Q: What does hybrid DFT (HSE06) give for Co2Ni2PdPt5Cu6 in No. 1 (remark: doubtful: it includes the strain energy of another functional's geometry)?
A: The energy of mixing from Co2Ni3Pt5Cu6 and Co2Pd3Pt5Cu6 in the P1 structure is 4.479 meV/atom.